DFT results

## GaP (gallium monophosphide), oxygen–vacancy complex (O_P–V_Ga), charge -2, C3v symmetry
RPBE at r2SCAN's lattice results
remark: the cell may be too small
average O–Ga bond length (3 bonds of the defect O, 64-site supercell, single k-point): 2.019 Å